Calculated properties

Task: estimate the r²SCAN result for Ni5Co7 (Pmm2) (+3% [001] uniaxial strain, lateral dimensions fixed).
Answer: density of states within about 0.4 eV of the Fermi level 1.003 states/eV per atom, spin polarisation near the Fermi level -73.94 % and largest spin moment on one atom 1.928 μB

Task: estimate the LDA result for Sr4Cu6AlGa (Fmm2) (on the lattice of Sr4Au6AlGa).
Answer: density of states within about 0.4 eV of the Fermi level 0.582 states/eV per atom

Q: What does PBEsol give for W4CoGaS8 (F-43m) (on the lattice of Cr4CoGaS8)?
A: The density of states within about 0.4 eV of the Fermi level is 0.525 states/eV per atom.

Task: estimate the PBEsol+D3(BJ) result for C13H6Se12 (P-1) (in the unit cell of C13H6S12).
Answer: density of states within about 0.4 eV of the Fermi level 0.074 states/eV per atom